Computed values

According to r2SCAN+SOC, Mg2YIr2 in I4/mmm (on the lattice of Mg2YFe2) has a density of states within about 0.2 eV of the Fermi energy of 0.481 states/eV per atom.

At the r2SCAN level, ordered BaSn$_{0.5}$Ge$_{0.5}$ in Amm2 (under biaxial strain of +2.25% in the (001) plane) shows a density of states within about 0.2 eV of the Fermi energy of 0.271 states/eV per atom, a mean carrier speed at the Fermi energy of 3.371 10⁵ m/s, a ΔE vs. the undeformed cell of 7.228 meV per atom and an average in-plane stress (σ$_{xx}$ + σ$_{yy}$)/2 (tensile > 0) of 1.413 GPa.

At the LDA level, hcp cadmium metal (under an applied pressure of 6 GPa) (remark: doubtful: the k-mesh, or the interpolation on it, may be too coarse) shows a density of states within about 0.2 eV of the Fermi energy of 0.309 states/eV per atom, a mean carrier speed at the Fermi energy of 11.40 10⁵ m/s, a ħω_p (directional average) of 8.570 eV, an in-plane Drude plasma frequency of 7.721 eV, an unscreened plasma frequency along c of 10.06 eV and a mean ρ$_0$ × λ over crystal directions of 9.454 10⁻¹⁶ Ω m².

According to LDA, PtNiNb in C2/c (+4.5% biaxial strain parallel to (001), zero out-of-plane strain) has a density of states within about 0.2 eV of the Fermi energy of 0.774 states/eV per atom.